Simulation summary

[DFT-HSE06] FePd8Cu2 (C2/m), -2% biaxial strain in the (001) plane: density of states N(E) averaged over approximately E_F ± 0.4 eV = 0.390 states/eV per atom, spin polarization P close to the Fermi level = -45.67 %, largest on-site spin moment = 3.856 μB
[r2SCAN+rVV10] ZrSn3Se6Te2 (No. 156), on the lattice of ZrPt3Se6Te2: density of states N(E) averaged over approximately E_F ± 0.4 eV = 0.219 states/eV per atom